First-principles data

## NiCr3O6 (space group I41/amd)
r2SCAN+U results
remark: the magnetic order is undecided
magnetic moment per atom: 0.60 μB/atom

## CaCuF4 (space group I4/mcm)
r2SCAN+U results
magnetic moment per atom: 0.00 μB/atom

## Cu2Se3 (space group Cmc21)
HSE06+D3 results
magnetic moment per atom: 0.00 μB/atom

## Sc3NbFe6Al2 (space group P3m1)
DFT-r2SCAN results
magnetic moment per atom: 0.01 μB/atom

## Mg3Hf2Ta2O2N6H2 (space group R-3m)
DFT-PBEsol results
magnetic moment per atom: 0.00 μB/atom

## La2Cr2B3 (space group P6/mmm)
DFT-r2SCAN results
magnetic moment per atom: 0.23 μB/atom

## Cs2Au2CdBi2 (space group Ibam)
DFT-r2SCAN results
magnetic moment per atom: 0.00 μB/atom

## ScTi9Te12 (space group C2/m)
DFT-PBEsol results
remark: the magnetic order is undecided
magnetic moment per atom: 0.00 μB/atom